Computed values

Formula	Case	Theory	Remark	Log10 of the forward rate constant in s⁻¹ (200 °C)	Log10 of the forward rate constant in s⁻¹ (300 °C)	Log10 of the forward rate constant in s⁻¹ (400 °C)	Log10 of the backward rate constant in s⁻¹ (300 °C, per site at unit coverages)
H elimination from cyclo[CH2CH2CH2CHCHCH]* on Ru(10-11) to give chd* + H*	chd: 1,3-cyclohexadiene	harmonic transition-state theory on optB88-vdW//rev-vdW-DF2	the same calculation in rev-vdW-DF2 missed its lab check on barriers	13.0	13.1	13.1	8.5